Computed values

crystal	space group	system	functional	largest spin moment on one atom [μB]
Mn₂NiO₈	P3̄, No. 147	free-standing 2D crystal, 2-layer stack	HISS	1.673